DFT results

| formula | symmetry | system | theory | result |
|---|---|---|---|---|
| orthorhombic PTiV(001) surface | Pnma, no. 62 | - | r²SCAN | workfunction 4.12 eV |
| Al₂MnO₄ spinel | Fd3̄m, no. 227 | neutral missing O atom, O-rich | r2SCAN+U | E_form 6.59 eV |
| MgHf5N6 | C2/m | dilute Ni solute | r²SCAN | heat of solution of nickel on the nitrogen sublattice 2.77 eV; heat of solution of nickel on the nitrogen sublattice at the solubility limit 3.19 eV; misfit volume of substitutional nickel on the nitrogen sublattice 10.9 Å³ |
| rhombohedral LaNb₃O₁₂Sr₃ | R3, no. 146 | - | r²SCAN | mass density 5.71 g/cm^3; formation energy ΔE_cp relative to the most competing phases 5 meV/atom; atomisation energy per atom 6.58 eV per atom |
| monoclinic Cu₈MoS₈Se₄Sn₃ | Cm, no. 8 | - | HSE06 | calculated band gap E_g 0.66 eV |
| Ruddlesden-Popper Ba₂O₄Zr | - | - | r²SCAN | elongation of the Wulff shape 1; Wulff shape flatness 1.44; area fraction of the dominant facet family in the Wulff shape 40 %; Wulff-averaged surface energy 0.83 J/m²; nanoparticle formation energy (size 5 nm) -3.259 eV per atom; Wulff crystal sphericity 0.87 |
| SrPdCu | Pnma | neutral Pd vacancy | r²SCAN | change in net spin moment caused by a single vacancy 0.00 Bohr magnetons |
| hexagonal Ag₂Al₃La | P6/mmm, no. 191 | - | r²SCAN | E_form -0.41 eV per atom |
| triclinic Mg₈SrTe₁₂Zn₃ | P1, no. 1 | - | r2SCAN+rVV10 | bulk elastic modulus 39 GPa |
| monoclinic CHo₃O₂ | C2/c, no. 15 | - | r²SCAN | mass density 10.44 g/cm^3; formation energy ΔE_cp relative to the most competing phases -24 meV/atom; DOS at E_F 0.18 per eV per atom |
| Mn6Au(P3O10)(P2O7)2 | P21/m | - | r2SCAN+U | calculated E_g^dir 1.48 eV; calculated band gap with SOC 1.46 eV |
| Y2Ni2Cu | Immm | (112) surface, no spin | r²SCAN | workfunction 3.33 eV |